formula	symmetry	theory	hole mass in the heaviest direction [mₑ]	holes' distance to the next band at their edge [eV]	electrons' least distance to the next band, among the states near their edge [eV]	holes' least distance to the next band, among the states near their edge [eV]	distance from the electrons' edge to the other spin's [eV]	distance from the holes' edge to the other spin's [eV]
brannerite-type CdV2O6	C2/m	DFT (r2SCAN)	4.14	0.84	0.11	0.47	0.00	0.00